Computed values

At the DFT-HSE06 level, substitutional aluminum adjacent to substitutional oxygen in diamond (carbon) (charge -2, spin 1/2, about C1 symmetry, nucleus: C with 3 C at 1.48 to 1.49 Å, with the most spin) shows a principal ¹³C hyperfine coupling constant of smallest magnitude of 103 MHz, a middle principal component of the carbon-13 HFC tensor (ordered by magnitude) of 104 MHz, a principal ¹³C hyperfine coupling constant of largest magnitude of 316 MHz and a core contribution to A_iso(¹³C) of -84.5 MHz. According to DFT-HSE06, a substitutional rhodium impurity at the silicon site in 4H-carborundum (4H polytype, charge -1, spin 1, on the hexagonal site of Si, about Cs symmetry, nucleus: C with 4 Si at 1.87 to 1.89 Å, 4.77 Å from the atom with the most spin, mean of 4 alike) (remark: the ground state is unsure) has a principal ¹³C hyperfine coupling constant of smallest magnitude of 6.26 MHz, a middle principal component of the carbon-13 HFC tensor (ordered by magnitude) of 6.28 MHz, a principal ¹³C hyperfine coupling constant of largest magnitude of 8.81 MHz and a core contribution to A_iso(¹³C) of -0.66 MHz.